{"compound": "NbSi2", "space_group": "P6222", "system": "dissolved Au, rich limits set by the pure elements or spontaneous vacancies, ignoring other compounds", "method": "optB86b-vdW on r2SCAN geometries", "remark": "not checked against measurements", "equilibrium Ea for interstitial diffusion from the ground-state site, Nb-rich [eV]": 4.21, "equilibrium Ea for interstitial diffusion from the ground-state site, Si-rich [eV]": 3.41}
{"compound": "gallium zinc oxide (amorphous, 1 Ga per 2 Zn)", "system": "Zn atom (bonded to 5 O; to 4 O without the defect; 3.91 Å from the defect) at interstitial H (charge -1; as H on metal; nearest metals Ga at 1.5 Å, Ga at 2.6 Å, Zn at 2.9 Å, Zn at 3.0 Å and Ga at 3.1 Å)", "method": "r²SCAN", "remark": "not checked against measurements; a learned potential made the glass; usually not the lowest form at this charge; includes a lasting rearrangement of the glass; without the cell's charged background, about 0.2 eV higher per unit of positive charge; with the core hole its sign may differ", "initial-state contribution to the Zn 1s binding energy shift from the average over Zn atoms in the defect-free film [eV]": 0.02, "initial-state zinc 1s core-electron binding energy minus that of the same atom without the defect [eV]": 0.16}
{"compound": "reaction H2* + Cl* → HCl* + H* on Si-terminated PtSi(011) (axes b < a < c) precovered with 6.3 Cl per nm²", "system": "A = 1.58 nm²", "method": "harmonic transition-state theory on rev-vdW-DF2", "remark": "this method missed its lab check on clean surfaces' barriers; the surface itself rearranges", "log10 of the backward rate constant in site⁻¹ s⁻¹ at 300 °C and unit coverages": 5.3}
{"compound": "a Si vacancy near the interface of SiO2 on relaxed Si0.75Ge0.25(001)", "system": "7.9 Å into the Si0.75Ge0.25 from interface 1, at a site bonded to 1 Ge + 3 Si", "method": "HSE", "remark": "one site in one model; shallow levels aren't counted; the defect moves or rebonds away from this site", "charge state with minimum formation energy at the Si0.75Ge0.25 VBM [e]": 0.00, "stable defect charge state at EF = EC of Si0.75Ge0.25 [e]": -2}
{"compound": "rutile SnO2", "space_group": "P42/mnm", "system": "Os on Sn's site, charge +1, spin 3/2, about D2h symmetry, nucleus: O with 1 Os at 1.96 Å and 2 Sn at 2.11 to 2.13 Å, 1.96 Å from the atom with the most spin, mean of 4 alike", "method": "HSE", "site-projected net spin of p character (PAW sphere) [electrons]": 0.077}
{"compound": "near-interfacial V_O defect containing 2 added H atoms, m-HfO2(001) on a-SiO2", "system": "located in the monoclinic-phase HfO2, 0.2 Å off interface #1", "method": "HSE", "remark": "one site in one model; not checked against measurements", "binding energy (positive if bound) relative to 2 separate atoms of interstitial H 3.2 Å into the amorphous SiO2 (Fermi level at the CBM of monoclinic HfO2) [eV]": 1.69}
{"compound": "amorphous phase of In-Ga-Zn-O with 2:1:2 cation stoichiometry", "system": "Zn atom (bonded to 4 O; 3.11 Å from the defect) at an O vacancy holding two H (charge +2; as one H on metal and a hydroxyl; the missing O was bonded to 1 In, 1 Ga and 1 Zn; nearest metals Ga at 1.7 Å, In at 2.3 Å, Zn at 2.4 Å, In at 3.3 Å and Zn at 3.4 Å)", "method": "r²SCAN", "remark": "such values missed their lab check; a learned potential made the glass", "zinc-67 quadrupolar coupling C_Q [MHz]": 21.2, "quadrupole asymmetry parameter η": 0.49}
{"compound": "cubic diamond (carbon)", "system": "Li substitutional, charge -2, spin 1/2, about C3v symmetry, nucleus: C with 3 C at 1.47 to 1.50 Å and 1 Li at 1.70 Å, 2.8 Å from the atom with the most spin, mean of 3 alike", "method": "DD-PBE0 on HSE06 geometries", "carbon-13 contact hyperfine coupling [MHz]": 19.9, "¹³C anisotropic hyperfine parameter b (A∥ = a + 2b) [MHz]": 9.94, "Voronoi spin population of the atom [electrons]": 0.077}
{"compound": "ceria (CeO2)", "space_group": "Fm-3m", "system": "Sc on Ce's site, net spin 3 μB at charge +2 and 2 μB at charge +1", "method": "DD-r2SCAN + one-dimensional multiphonon theory with HSE06 coupling", "remark": "the same atoms are lower as another defect; from an extrapolated curve; such values missed their lab check badly, and real capture can be far faster", "direct multiphonon hole capture cross-section at 300 K, charge state +1 [cm²]": 3e-16}
{"compound": "Zr-alloyed PbTiO3 perovskite with 4 Zr on the Ti sublattice per 8 formula units", "system": "single special quasirandom structure, zero stress, SG Cc, pseudocubic a ≤ b ≤ c, monodomain, 0 K, clamped", "method": "GGA-PBEsol", "remark": "the same calculation in r2SCAN+rVV10 missed its lab check; the cell is polar, so this may be a frozen ferroelectric's response", "average static dielectric constant": 98.7, "zero-frequency relative permittivity along a": 136, "b-axis static dielectric constant": 79.9, "c-axis static κ": 79.9}
{"compound": "nitrogen substituting for oxygen in amorphous gallium zinc oxide with Ga:Zn = 5:1", "system": "O site, d(Ga–O) = 1.81, 1.92 Å and d(Zn–O) = 2.02 Å in the defect-free cell", "method": "r²SCAN", "remark": "a learned potential made the glass; not checked against measurements, and a related check on crystals missed; a single hole may be bound too weakly; one site in one model", "defect correlation energy U_eff [eV]": 0.36}
{"compound": "indium gallium oxide (amorphous, 2 In per 1 Ga)", "system": "Ga atom (bonded to 6 O; 3.94 Å from the defect) at an O vacancy (charge 0; the missing O was bonded to 2 In and 2 Ga; nearest metals In at 1.7 Å, Ga at 1.7 Å, In at 2.1 Å, Ga at 2.9 Å and Ga at 3.6 Å)", "method": "LAK on r2SCAN geometries", "remark": "such values missed their lab check; a learned potential made the glass; includes a lasting rearrangement of the glass", "NQCC C_Q for Ga-71 [MHz]": 21.7}